First-principles data

MgPt2Y [No. 123] by hybrid DFT (HSE06) (remark: without LO-TO splitting) => maximum zone-center phonon frequency (no LO-TO splitting) 329 cm-1